- amorphous Ta2O5 with 4.7 OH per nm², carrying the product of O-H* + Ru(EtCp)(dmpd) → O-Ru(EtCp)* + Hdmpd, H2 adsorbed, 1.27 nm² cell: transition-state theory on optB88-vdW//r2SCAN+rVV10 (remark: not checked against measurements; a bond of the adsorbed molecule is much longer than in the gas; one patch of a glass that a learned potential made; the precursor's own reaction is doubtful; the slab has a lower form) kB T² d ln k_des/dT for molecular desorption at 250 °C 0.29 eV, log10[k_des,mol (s⁻¹)] at 150 °C 12.0, log10[k_des,mol (s⁻¹)] at 250 °C 12.7
- pristine Cu(111), RuO4 adsorbed on a full inhibitor layer of 1-octanethiol (bound by OctSH → C8H17S* + ½ H2; 6.1 per nm²), 1.48 nm² cell: rev-vdW-DF2//r2SCAN+rVV10 (remark: not checked against measurements) adsorption energy for molecular (undissociated) adsorption, negative if favourable -0.65 eV
- a-Al2O3 with a surface OH coverage of 7.2 per nm², trimethylindium adsorbed on a full inhibitor layer of (dimethylamino)trimethylsilane (bound by SiMe3(NMe2) + H* → SiC3H9* + C2H7N; 2.7 per nm²), less one molecule per cell,, 1.11 nm² cell: transition-state theory on HSE06-D3(BJ)//r2SCAN+rVV10 (remark: not checked against measurements; one patch of a glass that a learned potential made; the slab has a lower form; with estimated vibrations) kB T² d ln k_des/dT for molecular desorption at 250 °C 1.32 eV, log10[k_des,mol (s⁻¹)] at 150 °C 4.2, log10[k_des,mol (s⁻¹)] at 250 °C 7.2, log10[k_des,mol (s⁻¹)] at 350 °C 9.2
- pristine (100) surface of TiN, reaction Mo(CO)6 → Mo(CO)5* + CO* at a full inhibitor layer of pyrrole (bound by pyrrole → C4H4N* + ½ H2; 3.9 per nm²), 1.78 nm² cell, gas at 10 Pa: transition-state theory on optB88-vdW//r2SCAN+rVV10 (remark: not checked against measurements; from a constrained structure, not a true saddle; the inhibitors move aside, over an unknown barrier; with estimated vibrations) log10 of the rate constant from the adsorbed state in s⁻¹ at 250 °C -8.9
- (0001) facet of wurtzite-type ZnO bearing 5.6 bridging hydroxyl (OH) groups per square nanometer, reaction [C4H9S]* + Ru(EtCp)2 → EtCp* + [C4H9S]Ru(EtCp) (Ru(EtCp)2 = bis(ethylcyclopentadienyl)ruthenium) at a full inhibitor layer of butanethiol (bound by BuSH + OH* → C4H9S* + H2O; 5.5 per nm²), 1.44 nm² cell, gas at 10 Pa: transition-state theory on HSE06-D3(BJ)//r2SCAN+rVV10 (remark: not checked against measurements; from a constrained structure, not a true saddle; the polar slab has an unscreened field; with estimated vibrations) Arrhenius activation energy referenced to the adsorbed state at 250 °C 8.73 eV, log10 of the rate constant from the adsorbed state in s⁻¹ at 250 °C -70.5, log10 of the reactive sticking probability at 250 °C -85.1
- Cu2O(100) with 5.6 bridging OH per nm² (a model of copper's native oxide), carrying the product of CoCp(CO)2 → C7H4CoO2* + H* (by C-H scission), H2 adsorbed, 1.43 nm² cell: rev-vdW-DF2//r2SCAN+rVV10 (remark: not checked against measurements; the precursor's own reaction is doubtful) adsorption energy for molecular (undissociated) adsorption, negative if favourable -0.10 eV
- bare Ru(0001), reaction [C12H28NSi]* + HfCl4 → Cl* + [C12H28NSi]HfCl3* at a full inhibitor layer of (dimethylamino)dimethyl(octyl)silane (bound by SiMe2(nOct)(NMe2) → SiC12H28N* + ½ H2; 1.9 per nm²), 1.57 nm² cell: r2SCAN+rVV10 (remark: an unconfirmed saddle) r‡(Hf–N) for the reacting atoms 2.17 Å, r‡(Hf–Cl) for the reacting atoms 3.58 Å, r‡(Cl–Ru) for the reacting atoms 2.51 Å
- SiOCH, modeled as methylated amorphous SiO2 with 2.8 Si-CH3 and 1.4 OH per nm², reaction O-H* + Ru(tmm)(CO)3 → O-Ru(CO)3(tmm·H)* (Ru(tmm)(CO)3 = tricarbonyl(trimethylenemethane)ruthenium) at a full inhibitor layer of 1,3-diisopropylimidazol-2-ylidene (bound by IiPr + H* → C9H17N2*; 0.7 per nm²), 1.45 nm² cell, gas at 10 Pa: transition-state theory on rev-vdW-DF2//r2SCAN+rVV10 (remark: not checked against measurements; one patch of a glass that a learned potential made; the slab may have a lower form; with estimated vibrations) log10 of the rate constant from the adsorbed state in s⁻¹ at 250 °C -11.8
- amorphous WO3 with 4.1 OH per nm² (a model of tungsten's native oxide), MoCl5 adsorbed on a full inhibitor layer of acetic acid (bound by AcOH + OH* → C2H3O2* + H2O; 3.4 per nm²), 1.46 nm² cell: r2SCAN+rVV10 (remark: not checked against measurements; one patch of a glass that a learned potential made) adsorption energy for molecular (undissociated) adsorption, negative if favourable -1.13 eV
- a-HfO2 with a surface OH coverage of 6.7 per nm², reaction acetone → acetone* (bound by its C and its O), 1.19 nm² cell: rev-vdW-DF2//r2SCAN+rVV10 (remark: r2SCAN+rVV10 missed its lab check on barriers; one patch of a glass that a learned potential made) activation barrier from the adsorbed state 0.50 eV, transition-state energy relative to the separated reactants -0.39 eV
- Si(100)-(2×1), with one Cl on each dimer atom, reaction Cl* + Si3H8 → H* + SiH(SiH3)2Cl, 1.18 nm² cell: r2SCAN+rVV10 (remark: this method missed its lab check on barriers) activation barrier from the adsorbed state 1.64 eV, transition-state energy relative to the separated reactants 1.33 eV
- amorphous-like RuO2 layer on Ru(0001) with 3.8 surface OH per nm² (modelling Ru's native oxide), reaction [C4H9O3P]H* + Ru(EtCp)2 → [C4H9O3P]Ru(EtCp)* + EtCpH (Ru(EtCp)2 = bis(ethylcyclopentadienyl)ruthenium) at a full inhibitor layer of butylphosphonic acid (bound by BuPO3H2 + OH* → PC4H10O3* + H2O; 3.8 per nm²), less one molecule per cell,, 1.57 nm² cell, gas at 10 Pa: transition-state theory on optB88-vdW//r2SCAN+rVV10 (remark: not checked against measurements; from a constrained structure, not a true saddle; its electronic state is in doubt; one patch of a glass that a learned potential made; the reference layer relaxed to a lower form; with estimated vibrations) lg(r_net / s⁻¹) per site, competing pathways excluded, T = 150 °C -12.4, lg(r_net / s⁻¹) per site, competing pathways excluded, T = 250 °C -10.1, lg(r_net / s⁻¹) per site, competing pathways excluded, T = 350 °C -8.6
- pristine W(110), reaction MoOF4 → MoF4* + O* at a full inhibitor layer of aniline (bound by aniline → C6H6N* + ½ H2; 2.7 per nm²), less one molecule per cell,, 1.48 nm² cell: optB88-vdW//r2SCAN+rVV10 (remark: not checked against measurements) reaction energy to the adsorbed products, relative to the separated reactants -4.30 eV
- bare C54-TiSi2(001), reaction Hf(NMe2)4 → Hf(NMe2)3* + NMe2* (Hf(NMe2)4 = tetrakis(dimethylamido)hafnium) at a full inhibitor layer of acetic acid (bound by AcOH → C2H3O2* + H*; 3.2 per nm²), less one molecule per cell,, 1.57 nm² cell, gas at 10 Pa: transition-state theory on optB88-vdW//r2SCAN+rVV10 (remark: not checked against measurements; a higher saddle may lie on the way; no saddle was found; the product can fall back, so it assumes a further step that takes 1 s; the products lie above the transition state; the slab has a lower form; with estimated vibrations) lg(r_net / s⁻¹) per site, competing pathways excluded, T = 150 °C -24.9, lg(r_net / s⁻¹) per site, competing pathways excluded, T = 250 °C -19.9
- distorted bare cubic TaN(100) surface, reaction Hf(NO3)4 → HfN4O12* (with its ring open), 1.54 nm² cell: optB88-vdW//r2SCAN+rVV10 (remark: not checked against measurements; a structure isn't fully relaxed; its electronic state is in doubt; the ideal slab's distortion is peculiar to this cell) reaction energy before product desorption, relative to the separated reactants, with the surface annealed -8.86 eV
- hydroxylated hexagonal La2O3(0001) slab with a surface OH concentration of 10.0 nm⁻², reaction HfCl4 → HfCl3* + Cl* at a full inhibitor layer of butanethiol (bound by BuSH + OH* → C4H9S* + H2O; 5.8 per nm²), less one molecule per cell,, 1.20 nm² cell: r2SCAN+rVV10 (remark: not checked against measurements; other bonds change too; the inhibitors move aside, over an unknown barrier; the slab has a lower form; the surface has many forms, and lower ones may exist; the top may be a constrained point on the way into the layer) transition-state energy relative to the separated reactants -0.19 eV, transition-state destabilization by the inhibitor (positive if raised), inhibited minus uninhibited surface at their respective best sites 3.01 eV